{"compound": "Ce2AlGe6", "space_group": "C2/m", "method": "r2SCAN", "maximum local moment m_max [μ_B]": 0.95, "magnetization [T]": 0.00, "magnitude of the spin polarisation P at the Fermi energy [%]": 0.00, "energy of the lowest non-ferromagnetic order relative to the ferromagnetic state [meV per magnetic atom]": -5}
{"compound": "hexagonal Y-Mn-Ir compound Y2MnIr3", "space_group": "P6_3/mmc", "method": "r2SCAN", "maximum local moment m_max [μ_B]": 3.48, "magnetization [T]": 0.00, "magnitude of the spin polarisation P at the Fermi energy [%]": 0.00, "energy of the lowest non-ferromagnetic order relative to the ferromagnetic state [meV per magnetic atom]": -85}
{"compound": "monoclinic GaCrO3 (gallium chromium oxide)", "space_group": "C2/c", "method": "r2SCAN", "maximum local moment m_max [μ_B]": 2.42, "magnetization [T]": 0.00, "energy of the lowest non-ferromagnetic order relative to the ferromagnetic state [meV per magnetic atom]": -11}
{"compound": "LaFe3Al2", "space_group": "Cmmm", "method": "r2SCAN", "maximum local moment m_max [μ_B]": 2.72, "magnetization [T]": 0.84, "magnitude of the spin polarisation P at the Fermi energy [%]": 15, "energy of the lowest non-ferromagnetic order relative to the ferromagnetic state [meV per magnetic atom]": 46}
{"compound": "orthorhombic Ce-Pd-In compound CePd3In2", "space_group": "Pnma", "method": "r2SCAN", "maximum local moment m_max [μ_B]": 0.94, "magnitude of the spin polarisation P at the Fermi energy [%]": 0.00}
{"compound": "orthorhombic BaCoSi2 (barium cobalt silicide)", "space_group": "Cmcm", "method": "r2SCAN", "maximum local moment m_max [μ_B]": 1.33, "magnetization [T]": 0.00, "magnitude of the spin polarisation P at the Fermi energy [%]": 0.00, "energy of the lowest non-ferromagnetic order relative to the ferromagnetic state [meV per magnetic atom]": -30}
{"compound": "orthorhombic NiLaB3O7", "space_group": "Cmme", "method": "r2SCANh", "maximum local moment m_max [μ_B]": 1.68, "magnetization [T]": 0.00, "energy of the lowest non-ferromagnetic order relative to the ferromagnetic state [meV per magnetic atom]": -5}
{"compound": "monoclinic SnIrO4 (tin iridium oxide)", "space_group": "P2_1/c", "method": "r2SCAN", "maximum local moment m_max [μ_B]": 0.34, "magnetization [T]": 0.00, "energy of the lowest non-ferromagnetic order relative to the ferromagnetic state [meV per magnetic atom]": -26}
{"compound": "hexagonal Mn-Au-Zn compound MnAu12Zn3", "space_group": "P-6m2", "method": "r2SCAN", "maximum local moment m_max [μ_B]": 4.39, "magnetization [T]": 0.00, "magnitude of the spin polarisation P at the Fermi energy [%]": 0.00, "energy of the lowest non-ferromagnetic order relative to the ferromagnetic state [meV per magnetic atom]": -23}
{"compound": "rhombohedral Ba3Cr2S6 (barium chromium sulfide)", "space_group": "R-3c", "method": "HSE06", "maximum local moment m_max [μ_B]": 2.89, "magnetization [T]": 0.00, "energy of the lowest non-ferromagnetic order relative to the ferromagnetic state [meV per magnetic atom]": -14}
{"compound": "orthorhombic Gd-Ni-Al compound GdNi4Al", "space_group": "Cmmm", "method": "r2SCAN", "maximum local moment m_max [μ_B]": 7.04, "magnetization [T]": 0.99, "magnitude of the spin polarisation P at the Fermi energy [%]": 22, "energy of the lowest non-ferromagnetic order relative to the ferromagnetic state [meV per magnetic atom]": 6}
{"compound": "triclinic Co3Ta4Se12 (cobalt tantalum selenide)", "space_group": "P-1", "method": "r2SCAN+rVV10", "remark": "the magnetic order is undecided", "maximum local moment m_max [μ_B]": 1.14, "magnetization [T]": 0.03}
{"compound": "Y3In", "space_group": "Pm-3m", "method": "r2SCAN", "maximum local moment m_max [μ_B]": 0.41, "magnetization [T]": 0.18, "magnitude of the spin polarisation P at the Fermi energy [%]": 56, "energy of the lowest non-ferromagnetic order relative to the ferromagnetic state [meV per magnetic atom]": 12}
{"compound": "triclinic Mo8RuMn7Sr16O48", "space_group": "P-1", "method": "r2SCAN+U", "maximum local moment m_max [μ_B]": 4.16, "magnetization [T]": 0.06, "energy of the lowest non-ferromagnetic order relative to the ferromagnetic state [meV per magnetic atom]": -12}
{"compound": "monoclinic Th2OsSi2 (thorium osmium silicide)", "space_group": "C2/m", "method": "r2SCAN+rVV10", "remark": "the magnetic order is undecided", "maximum local moment m_max [μ_B]": 0.10, "magnetization [T]": 0.04, "magnitude of the spin polarisation P at the Fermi energy [%]": 8}
{"compound": "Ba3TlN", "space_group": "C2/m", "method": "r2SCAN", "maximum local moment m_max [μ_B]": 0.48, "magnetization [T]": 0.00, "magnitude of the spin polarisation P at the Fermi energy [%]": 0.00, "energy of the lowest non-ferromagnetic order relative to the ferromagnetic state [meV per magnetic atom]": -77}
{"compound": "orthorhombic Ti-Mo-Co compound Ti4MoCo", "space_group": "Cmmm", "method": "r2SCAN", "maximum local moment m_max [μ_B]": 1.26, "magnetization [T]": 0.40, "magnitude of the spin polarisation P at the Fermi energy [%]": 10, "energy of the lowest non-ferromagnetic order relative to the ferromagnetic state [meV per magnetic atom]": 34}
{"compound": "AlB2-type GdSi2", "method": "r2SCAN", "maximum local moment m_max [μ_B]": 7.12, "magnetization [T]": 0.00, "magnitude of the spin polarisation P at the Fermi energy [%]": 0.00, "energy of the lowest non-ferromagnetic order relative to the ferromagnetic state [meV per magnetic atom]": -76}
{"compound": "tetragonal Ni-Os compound Ni4Os3", "space_group": "I4/mmm", "method": "r2SCAN", "remark": "the magnetic order is undecided", "maximum local moment m_max [μ_B]": 0.37, "magnetization [T]": 0.00, "magnitude of the spin polarisation P at the Fermi energy [%]": 0.00, "energy of the lowest non-ferromagnetic order relative to the ferromagnetic state [meV per magnetic atom]": -1}
{"compound": "Cs8Cd7In8ReF48", "space_group": "Cm", "method": "r2SCAN", "remark": "the magnetic order is undecided", "maximum local moment m_max [μ_B]": 1.03, "magnetization [T]": 0.02, "magnitude of the spin polarisation P at the Fermi energy [%]": 0.00, "energy of the lowest non-ferromagnetic order relative to the ferromagnetic state [meV per magnetic atom]": 0.0}
{"compound": "monoclinic NbMg15Si16O48", "space_group": "Cm", "method": "r2SCAN", "remark": "the magnetic order is undecided", "maximum local moment m_max [μ_B]": 0.42, "magnetization [T]": 0.02, "energy of the lowest non-ferromagnetic order relative to the ferromagnetic state [meV per magnetic atom]": 0.0}
{"compound": "monoclinic Sc-Ru compound Sc5Ru", "space_group": "C2/m", "method": "r2SCAN+rVV10", "maximum local moment m_max [μ_B]": 0.59, "magnetization [T]": 0.00, "magnitude of the spin polarisation P at the Fermi energy [%]": 0.00, "energy of the lowest non-ferromagnetic order relative to the ferromagnetic state [meV per magnetic atom]": -17}
{"compound": "rhombohedral Ti-Co compound Ti6Co7", "space_group": "R-3m", "method": "r2SCAN", "maximum local moment m_max [μ_B]": 1.60, "magnetization [T]": 0.40, "magnitude of the spin polarisation P at the Fermi energy [%]": 10}
{"compound": "Y7RhZr8N16", "space_group": "P-1", "method": "PBEsol", "maximum local moment m_max [μ_B]": 1.30, "magnetization [T]": 0.00, "magnitude of the spin polarisation P at the Fermi energy [%]": 0.00, "energy of the lowest non-ferromagnetic order relative to the ferromagnetic state [meV per magnetic atom]": -11}
{"compound": "tetragonal Pt-Ni-Sn compound Pt2NiSn", "space_group": "I4/mmm", "method": "r2SCAN", "remark": "the magnetic order is undecided", "maximum local moment m_max [μ_B]": 0.38, "magnetization [T]": 0.00, "magnitude of the spin polarisation P at the Fermi energy [%]": 0.00, "energy of the lowest non-ferromagnetic order relative to the ferromagnetic state [meV per magnetic atom]": -4}
{"compound": "antiperovskite ZnMn3N", "space_group": "Pm-3m", "method": "r2SCAN+rVV10", "remark": "the magnetic order is undecided", "maximum local moment m_max [μ_B]": 3.11, "magnetization [T]": 0.00, "magnitude of the spin polarisation P at the Fermi energy [%]": 0.00, "energy of the lowest non-ferromagnetic order relative to the ferromagnetic state [meV per magnetic atom]": -2, "measured": "ordered moment = 1 μB (cubic, for Mn, 4.2 K, Mn II site)"}
{"compound": "Ni11Ge2Se4", "space_group": "P-4m2", "method": "r2SCAN+rVV10", "remark": "the magnetic order is undecided", "maximum local moment m_max [μ_B]": 0.27, "magnetization [T]": 0.00, "magnitude of the spin polarisation P at the Fermi energy [%]": 0.00, "energy of the lowest non-ferromagnetic order relative to the ferromagnetic state [meV per magnetic atom]": 0.0}
{"compound": "cubic BaScO3 (barium scandium oxide)", "space_group": "Pm-3m", "method": "PBEsol", "maximum local moment m_max [μ_B]": 0.32, "magnetization [T]": 0.16, "magnitude of the spin polarisation P at the Fermi energy [%]": 98, "energy of the lowest non-ferromagnetic order relative to the ferromagnetic state [meV per magnetic atom]": 13}
{"compound": "cubic Mg3Hg12WSe16 (magnesium mercury tungsten selenide)", "space_group": "I-43m", "method": "r2SCAN+rVV10", "remark": "the magnetic order is undecided", "maximum local moment m_max [μ_B]": 0.73, "magnetization [T]": 0.02, "magnitude of the spin polarisation P at the Fermi energy [%]": 52, "energy of the lowest non-ferromagnetic order relative to the ferromagnetic state [meV per magnetic atom]": 2}
{"compound": "Ti5Te4", "space_group": "I4/m", "method": "r2SCAN", "maximum local moment m_max [μ_B]": 1.19, "magnetization [T]": 0.00, "magnitude of the spin polarisation P at the Fermi energy [%]": 0.00, "energy of the lowest non-ferromagnetic order relative to the ferromagnetic state [meV per magnetic atom]": -52}
{"compound": "orthorhombic Fe-Ir compound Fe3Ir13", "space_group": "Amm2", "method": "r2SCAN", "maximum local moment m_max [μ_B]": 3.21, "magnetization [T]": 0.00, "magnitude of the spin polarisation P at the Fermi energy [%]": 0.00, "energy of the lowest non-ferromagnetic order relative to the ferromagnetic state [meV per magnetic atom]": -85}
{"compound": "triclinic Sc24FeSe23S24", "space_group": "P1", "method": "r2SCAN", "maximum local moment m_max [μ_B]": 3.13, "magnetization [T]": 0.00, "energy of the lowest non-ferromagnetic order relative to the ferromagnetic state [meV per magnetic atom]": -3}